{"formula": "monoclinic CaMo3O(PO4)3", "sg": "P21/m, monoclinic", "xc": "r2SCAN+U", "me*[100] [m_e]": 0.47, "me*[010] [m_e]": 3.5}
{"formula": "monoclinic SrNi(PO4)2", "sg": "C2/m, monoclinic", "xc": "r2SCAN+U", "me*[010] [m_e]": 1.2, "me* at 3° from [10−1] [m_e]": 3.6, "me* at 7° from [101] [m_e]": 16}
{"formula": "K2Mg2SbAs", "sg": "P4mm", "xc": "r2SCAN+rVV10", "in-plane (ab) electron effective mass [m_e]": 0.22, "electron effective mass along the c axis [m_e]": 0.23}
{"formula": "monoclinic KCaMnBr5", "sg": "C2/c, monoclinic", "xc": "r2SCAN+U+rVV10", "effective electron mass at 4° to the ab-plane normal [m_e]": 2.2, "effective electron mass at 4° to the a direction [m_e]": 2.8, "me*[010] [m_e]": 3.0}
{"formula": "monoclinic RbUBS4", "sg": "P21/m, monoclinic", "xc": "r²SCAN", "me*[100] [m_e]": 2.4, "me*[010] [m_e]": 3.8}
{"formula": "HgNiO2", "sg": "R-3m", "xc": "r2SCAN+U", "in-plane (ab) electron effective mass [m_e]": 0.76, "electron effective mass along the c axis [m_e]": 0.35}
{"formula": "monoclinic Ca2HoTaO6", "sg": "P21/c, monoclinic", "xc": "r²SCAN", "me*[010] [m_e]": 0.95, "effective electron mass at 12° to the ab-plane normal [m_e]": 1.0, "effective electron mass at 12° to the a direction [m_e]": 1.3}
{"formula": "monoclinic C3H8S2", "sg": "P21/c, monoclinic", "xc": "r2SCAN+rVV10", "electron effective mass at 9° from the normal to the bc plane [m_e]": 1.1, "electron m* at 9° relative to the c axis [m_e]": 1.6, "me*[010] [m_e]": 3.1}
{"formula": "orthorhombic Na2AgPS4", "sg": "Pmn21, orthorhombic", "xc": "r²SCAN", "me*[100] [m_e]": 0.62, "electron effective mass along the c axis [m_e]": 1.7, "me*[010] [m_e]": 2.8}
{"formula": "orthorhombic Sr2ZnTe3", "sg": "Pnma, orthorhombic", "xc": "r2SCAN+rVV10", "me*[010] [m_e]": 0.16, "me*[100] [m_e]": 0.84, "electron effective mass along the c axis [m_e]": 1.6}
{"formula": "rhombohedral La6ReO12", "sg": "R-3, rhombohedral", "xc": "r²SCAN", "in-plane (ab) electron effective mass [m_e]": 17, "electron effective mass along the c axis [m_e]": 12}
{"formula": "C18H14CuN8O8S2", "sg": "P-1", "xc": "r2SCAN+rVV10", "electron effective mass at 4° from the b axis [m_e]": 11, "electron effective mass at 5° from the normal to the bc plane [m_e]": 36}
{"formula": "trigonal WMo2Te2Se4", "sg": "P3m1, trigonal", "xc": "r2SCAN+rVV10", "in-plane (ab) electron effective mass [m_e]": 0.50}
{"formula": "monoclinic Cs2AmCl8", "sg": "C2/m, monoclinic", "xc": "r2SCAN+rVV10", "electron effective mass at 17° from the normal to the bc plane [m_e]": 8.8}
{"formula": "orthorhombic PbCu3V2O8Cl2", "sg": "Ibam, orthorhombic", "xc": "r²SCAN", "electron effective mass along the c axis [m_e]": 2.0, "me*[010] [m_e]": 26, "me*[100] [m_e]": 35}
{"formula": "triclinic C7H3Br2NO", "sg": "P-1, triclinic", "xc": "r2SCAN+rVV10", "me* at 18° from [1−10] [m_e]": 4.1, "me* at 12° from [11−1] [m_e]": 6.3, "me* at 18° from [101] [m_e]": 19}